Q: What does GGA-PBEsol give for a (110)-oriented chalcopyrite InCuS2 surface (9.7 Å thin film)?
A: The ionization potential is 5.14 eV.
Experimentally, InCuS2 (I-42d) has an ionisation energy of 5.05 eV.

Q: What does DFT-LDA give for the (110) surface of chalcopyrite ZnSiP2 (I-42d) (3.8 Å film)?
A: The ionization potential is 6.00 eV.

Task: estimate the HSE result for a (001)-oriented surface of low cristobalite (SiO2) (5.3 Å thin film).
Answer: ionization potential 9.28 eV
As measured, SiO2 (amorphous) has an ionisation energy of 9.4 eV.

Q: What does GGA-PBEsol give for a (110)-oriented Ga3AsSb2 surface (Cmc21) (12.4 Å thin film)?
A: The ionization potential is 4.71 eV.

Task: estimate the GGA-PBEsol result for a 2D sheet of PtSnSe4 (P2/m) (1 monolayer).
Answer: ionization potential 5.46 eV

Q: What does GGA-PBE give for the (10-10) surface of wurtzite InN (P63mc) (9.3 Å film)?
A: The ionization potential is 5.14 eV.

Task: estimate the GGA-PBE result for a 2D sheet of PtSnZr2Se8.
Answer: ionization potential 5.39 eV

Task: estimate the SCAN result for a (10-10) film of CdSe (about 8 Å thick, with S for the outermost Se).
Answer: ionization potential 6.23 eV

Q: What does r²SCAN give for a (110)-oriented ordered Sn0.25Si0.75 surface (C2/m) (H-capped slab of thickness 11.6 Å)?
A: The ionization potential is 4.94 eV.

Q: What does GGA-PBEsol give for a (11-20)-oriented InBP2 surface (P3m1) (3.6 Å thin film)?
A: The ionization potential is 5.29 eV.

Q: What does GGA-PBE give for a (010)-oriented ordered NbAs0.5P0.5 surface (Imm2) (3.4 Å thin film)?
A: The ionization potential is 4.86 eV.

Q: What does PBEsol+D3(BJ) give for a (001)-oriented SnAg2BaS4 surface (I222) (4.2 Å thin film)?
A: The ionization potential is 5.69 eV.